First-principles data

- P_Si substitutional defect at the (131) twin boundary in C54-type TiSi2, substitution at the Si position 1.1 Å out of the GB plane, 1 solute/0.73 nm², a-axis shortest, c-axis longest: r²SCAN (remark: not checked against measurements) impurity segregation energy with respect to a substitutional lattice site in bulk TiSi2 (negative if bound) -0.10 eV